Computed values

MoB₃(011̄5) surface [R3̄m] | DFT-PBEsol | γ_surf 3.47 J/m2
ordered Tl₃Mg₀.₁₂₅Zn₀.₈₇₅Cl₅(100) surface [I4̄m2] | DFT-r2SCAN | γ_surf 0.17 J/m2
Hg₂GeTe₄(114) surface [I4̄] | DFT-r2SCAN | γ_surf 0.29 J/m2
Cs₃YTe₃(110) surface [C2/m] | DFT-r2SCAN | γ_surf 0.17 J/m2
Ag₅Ga(131̄) surface [C2/m] | r2SCAN+rVV10 | γ_surf 1.13 J/m2
Cr3C2 [Cmcm], (130) surface | DFT-r2SCAN | γ_surf 1.96 J/m2
ZrTa₅C₅(101̄) surface [Cm] | DFT-r2SCAN | γ_surf 2.07 J/m2
KCu₄Se₃(103) surface [P4/mmm] | DFT-r2SCAN (remark: perhaps lowered by a distortion) | γ_surf 0.26 J/m2
Nb3S2 [I4/mmm], (001) surface | DFT (LDA) | γ_surf 0.21 J/m2
V₃BO₆(100) surface [Pnma] | r2SCAN+U | γ_surf 1.37 J/m2
CaZrPd₂(001) surface [P4/mmm] | DFT-r2SCAN | γ_surf 0.95 J/m2
post-perovskite MgGeO₃(131) surface [Cmcm] | r2SCAN+rVV10 | γ_surf 1.50 J/m2
Al₅Ge(111) surface [Cmmm] | DFT-PBEsol | γ_surf 0.96 J/m2
Sc2InN [P63/mmc], (10-11) surface | DFT-r2SCAN | γ_surf 1.36 J/m2
SrZn₂Sb₂(101̄2) surface [P3̄m1] | DFT-r2SCAN | γ_surf 0.46 J/m2
ScIn(BO3)2 [R-3], (10-17) surface | DFT-r2SCAN | γ_surf 1.19 J/m2